Crystal  Space group  System  Method  Remark  Result
RhNi$_{5}$In$_{3}$Sn$_{3}$  Pmm2  Ga on the Sn site (GaSn) (next to 3 In, 4 Ni and 2 Rh), 1 out of 6  optB88-vdW  -  density of states N(E) averaged over approximately E$_{F}$ ± 0.4 eV 0.493 states/eV per atom
HfZr$_{2}$TiN$_{4}$  C2/m  -  PET-MAD-S 1.6 (machine-learned potential)  -  Voigt–Reuss–Hill shear modulus 134.2 GPa; Hill Young's modulus E$_{H}$ 333.6 GPa; Poisson's ratio (Voigt–Reuss–Hill average) 0.243; longitudinal sound velocity v$_{l}$ (polycrystalline) 6.840 km/s; shear sound speed (polycrystalline) 3.984 km/s; Debye temperature from elastic constants 584.4 K
MgCdHg$_{3}$Te$_{5}$  Imm2  -  PBEsol  -  Voigt–Reuss–Hill shear modulus 13.21 GPa; Hill Young's modulus E$_{H}$ 35.73 GPa; Poisson's ratio (Voigt–Reuss–Hill average) 0.353; longitudinal sound velocity v$_{l}$ (polycrystalline) 2.950 km/s; shear sound speed (polycrystalline) 1.407 km/s; Debye temperature from elastic constants 145.1 K
Hf3PtAl3Ge2  P-62m  -  r2SCAN+SOC  doubtful: it includes the strain energy of another functional's geometry  formation energy from the elements -0.7 eV per atom
Lu$_{5}$ScRu$_{4}$Al$_{2}$  I4/mmm  -  PET-OMAD-S (machine-learned potential)  -  Voigt–Reuss–Hill shear modulus 52.23 GPa; Hill Young's modulus E$_{H}$ 133.9 GPa; highest zone-center phonon frequency of the computed cell 245.8 1/cm; alloy formation enthalpy from the P4/mmm parent compounds Sc$_{3}$Ru$_{2}$Al and Lu$_{3}$Ru$_{2}$Al 12.61 meV/atom; Poisson's ratio (Voigt–Reuss–Hill average) 0.282; longitudinal sound velocity v$_{l}$ (polycrystalline) 4.104 km/s
Li$_{4}$Sr$_{3}$Ge$_{2}$N$_{6}$  C2/m  neutral Ge monovacancy (VGe), pure-element reservoirs, 45-atom supercell  r2SCAN  -  ΔE$_{f}$ 7.3 eV
Sr$_{2}$AgCu$_{3}$P$_{4}$  P-4m2  -  LDA  -  density of states N(E) averaged over approximately E$_{F}$ ± 0.4 eV 0.343 states/eV per atom
V7SiAl4C4  C2/m  close pair  PBEsol  -  density of states N(E) averaged over approximately E$_{F}$ ± 0.4 eV 0.525 states/eV per atom; pair binding energy (negative = bound) -0.086 eV
Sr$_{2}$Ir  -  (110) film, about 8 Å thick, with platinum in place of the outermost iridium  PBEsol+SOC  doubtful  density of states N(E) averaged over approximately E$_{F}$ ± 0.2 eV 0.583 states/eV per atom
ScPd$_{4}$Ga$_{2}$Al(10-10)  R-3m  6.3 Å thin film  r2SCAN  -  nearest-neighbor distance averaged over all atoms 2.557 Å; separation of the film's two opposite outermost atomic planes 5.144 Å; minimum interatomic distance 2.406 Å
HgPo  Fm-3m  -  PBEsol  -  bulk modulus 55 GPa
Sr2Sc4S5O3  Amm2  -  HSE06  -  calculated band gap E$_{g}$ 2.2 eV
HfZrTiN$_{2}$  Cm  -  PBEsol  -  cell volume per atom 13 Å3/atom
HfZr$_{5}$Ru$_{4}$(110)  P4/mmm  4.6 Å thin film  HSE06  doubtful  density of states N(E) averaged over approximately E$_{F}$ ± 0.2 eV 0.669 states/eV per atom
HfFeIn$_{5}$  Pmmm  neutral Hf antisite on the Fe site (HfFe), simulation box of 28 atoms  HSE06  -  density of states N(E) averaged over approximately E$_{F}$ ± 0.4 eV 0.353 states/eV per atom; spin polarisation near the Fermi level -6.75 %; M$_{tot}$ per cell 2.471 μB; largest local magnetic moment (spin contribution) 2.805 μB
PdAuSn  I4mm  Cd on the Au site (CdAu), 1 out of 9  HSE06  -  density of states N(E) averaged over approximately E$_{F}$ ± 0.4 eV 0.298 states/eV per atom
Y$_{3}$Rh$_{2}$NiIn$_{3}$(10-10)  P-62m  12.8 Å thin film  HSE06  doubtful: it includes the strain energy of another functional's geometry  surface energy σ 1.4 J/m²
Sc$_{6}$IrRh$_{3}$Sn$_{2}$  I4mm  -  SevenNet-0 (machine-learned potential)  -  shear sound speed (polycrystalline) 1.850 km/s; Debye temperature from elastic constants 233.8 K
VO  P4/nmm  (100) surface, 9.8 Å film  r2SCAN+D3(BJ)  -  density of states N(E) averaged over approximately E$_{F}$ ± 0.2 eV 0.287 states/eV per atom
Ni$_{8}$Cu  I4/mmm  neutral Ni monovacancy (VNi) (next to 1 Cu and 11 Ni), nickel-rich, 27 atoms/cell  SevenNet-0 (machine-learned potential)  -  ΔE$_{f}$ 1.2 eV
BaSI  C2/m  -  HSEsol+SOC  -  calculated band gap E$_{g}$ 2.5 eV
La$_{2}$RuNi$_{3}$Si$_{4}$  P-4m2  neutral La monovacancy (VLa), simulation box of 30 atoms  HSE12s  -  density of states N(E) averaged over approximately E$_{F}$ ± 0.4 eV 0.328 states/eV per atom
In$_{2}$AlP$_{3}$  Pm  Zn on the Al site (ZnAl) (site 2 of 2), 1 out of 4  HSE06  -  ΔE$_{sub}$ 1.8 eV
HfTiNi2Ge4  P4mm  neutral Ti interstitial, 32-atom cell  PBEsol+DMFT  -  highest long-lived on-site d-electron moment in the paramagnetic (PM) phase 0.156 μB; maximum short-time (τ = 0) d-shell moment 1.655 μB
Co$_{2}$GaGe$_{2}$(0001)  P-3m1  4.7 Å thin film  WC  -  density of states N(E) averaged over approximately E$_{F}$ ± 0.2 eV 0.755 states/eV per atom
Hf$_{5}$Ru$_{3}$  P4/mmm  Pd on the Ru site (PdRu) (site 1 of 2), 1 out of 12  PBEsol  -  density of states N(E) averaged over approximately E$_{F}$ ± 0.4 eV 0.701 states/eV per atom
δ-FeAl$_{3}$Si$_{2}$  Pbcn  -  WC  doubtful: it includes the strain energy of another functional's geometry  formation energy from the elements -0.3 eV per atom
ZrAuGa(110)  F-43m  4.4 Å thin film  HISS+SOC  -  electron affinity (EA) 3.8 eV
chalcopyrite-type ZnGeP$_{2}$  -  Cu on the Zn site (CuZn), 1 out of 10  optB88-vdW  doubtful: it includes the strain energy of another functional's geometry  ΔE$_{sub}$ 0.8 eV
CsZnBr$_{3}$  C2/m  -  PBEsol  -  cell volume per atom 35 Å3/atom
Re2SSeTe2  P-1  nanosheet, 2-layer-thick film  HISS  -  effective mass of electrons 1.72 m0
SrPtAl3  Fmm2  -  HSE06  -  calculated band gap E$_{g}$ 0.0 eV